Simulation summary

1. Zr4SnTe5 in C2/m: r²SCAN+rVV10 shortest Zr–Sn bond length 2.85 Å, shortest Zr–Te bond length 2.86 Å
2. KCuH2Se2O6Cl in P2/c: r²SCAN+U shortest H–O bond length 1.00 Å, shortest Se–O bond length 1.70 Å, shortest Cu–O bond length 1.97 Å, shortest Cu–Cl bond length 2.57 Å, shortest K–O bond length 2.76 Å
3. EuNi2P2 (europium nickel phosphide) in I4/mmm: r2SCAN meta-GGA shortest Ni–P bond length 2.28 Å, shortest Eu–P bond length 3.03 Å
4. Rb2AuI6 (rubidium gold iodide) in P-1: r²SCAN+rVV10 shortest Au–I bond length 2.65 Å, shortest I–I distance 3.03 Å, shortest Rb–I bond length 3.63 Å
5. U2AuSb4 in P-4m2: r²SCAN+rVV10 shortest Au–Sb bond length 2.73 Å, shortest Sb–Sb distance 3.10 Å, shortest U–Sb bond length 3.19 Å
6. Sc2Cu2P3 (scandium copper phosphide) in C2/m: r2SCAN meta-GGA shortest P–P distance 2.23 Å, shortest Cu–P bond length 2.28 Å, shortest Sc–P bond length 2.61 Å
7. Rb2KCeCl8 (rubidium potassium cerium chloride) in P-1: r²SCAN+rVV10 shortest Cl–Cl distance 2.59 Å, shortest Ce–Cl bond length 2.61 Å, shortest K–Cl bond length 3.16 Å, shortest Rb–Cl bond length 3.20 Å
8. NiIn5 intermetallic in Pmma: r2SCAN meta-GGA shortest Ni–In bond length 2.59 Å
9. Rb3BrF2 in Immm: r²SCAN+rVV10 shortest Rb–F bond length 2.68 Å, shortest Rb–Br bond length 3.53 Å
10. Mg2Ir2Zn intermetallic in P4/mbm: r2SCAN meta-GGA shortest Ir–Zn bond length 2.48 Å, shortest Mg–Ir bond length 2.69 Å
11. MgCu2Ga3 intermetallic in Immm: r2SCAN meta-GGA shortest Cu–Ga bond length 2.42 Å, shortest Mg–Cu bond length 2.75 Å
12. geigerite Mn5(HAsO4)2(AsO4)2·10H2O: r²SCAN+U shortest H–O bond length 0.97 Å, shortest As–O bond length 1.67 Å, shortest Mn–O bond length 2.12 Å